Simulation summary

Compound & Space group & System & Functional & Result \\
\hline
YHfNO2 & I2_12_12_1 & - & GGA-PBEsol & E_form -2.96 eV per atom \\
NbVAu2 & P4/mmm & under biaxial strain of +0.75% in the (110) plane & GGA-PBEsol & electronic density of states near the Fermi level (within about 0.2 eV) 1.102 states/eV per atom; mean Fermi speed 3.546 10⁵ m/s; strain energy 1.915 meV atom⁻¹; average of the two in-plane principal stresses (tension taken as positive) 2.410 GPa \\